Simulation summary

| formula | space group | case | theory | result | observed |
|---|---|---|---|---|---|
| HfTiRu$_{2}$ | Fm-3m, #225 | -1.2% (001) biaxial strain | SevenNet-0 (machine-learned potential) | lowest zone-center optical phonon frequency (negative if imaginary) 81.77 cm^-1 | - |
| Sn$_{6}$STe$_{5}$ | C2/m, #12 | lattice parameters set to Pb$_{6}$STe$_{5}$ values | hybrid DFT (HSE06) | calculated bandgap 0.28 eV | - |
| C54 NbSi$_{2}$ | Fddd, #70 | - | HISS | calculated bandgap 0.00 eV | NbSi2 (P6222): band gap = 0 eV (a metal, no gap) |
| TiNbGeC | P-6m2, #187 | - | hybrid DFT (HSE06) | volume 13.6 Å^3/atom | - |